## Ge, B_Ge-S_Ge, C3v-symmetric defect of charge +1, computed at the measured unit-cell dimensions
RPBE results
⟨d(B–Ge)⟩ (defect B, 3 neighbors, 64-site cell, 1 k-point): 2.076 Å
⟨d(S–Ge)⟩ (defect S, 3 neighbors, 64-site cell, 1 k-point): 2.433 Å